First-principles data

- monoclinic SnSTe (space group Pm), Pm configuration, 63% heteroatomic pairs: r²SCAN+rVV10 heat of formation -0.32 eV atom⁻¹
- BaIrGa2 (space group R-3m): r2SCAN electronic density of states near the Fermi level (within about 0.2 eV) 0.644 states/eV per atom, average vF 5.275 10⁵ m/s, total energy with respect to the Cmcm structure 12.85 meV atom⁻¹